First-principles data

clean Si(100)-p(2×2) buckled-dimer surface after addition of 3.4 HF per nm², recoil ejection of SiF from the surface, 1.18 nm² cell, 0 K, initial velocity along the outward normal given to the whole SiF unit, which is anchored by 3 Si-Si bonds and whose Si sits 1.51 Å below the top atom by r²SCAN molecular dynamics (remark: not checked against measurements) -> outward translational energy of desorbed SiF (estimated, 8.667 eV recoil) 0.33 eV, outward translational energy of desorbed SiF (estimated, 9.253 eV recoil) 1.14 eV
β-Si3N4(0001) with 6.0 F and 6.0 NH per nm², recoil ejection of SiF from the surface, kick 25° from the outward normal at a random open azimuth to the group SiF as a whole, which has 3 Si-N bonds to the surface and whose Si lies 1.28 Å below the highest atom, 1.50 nm² cell at 0 K by r²SCAN molecular dynamics (remark: not checked against measurements) -> outward translational energy of desorbed SiF (estimated, 21.89 eV recoil) 0.13 eV, outward translational energy of desorbed SiF (estimated, 22.65 eV recoil) 0.90 eV, outward translational energy of desorbed SiF (estimated, 25.94 eV recoil) 4.81 eV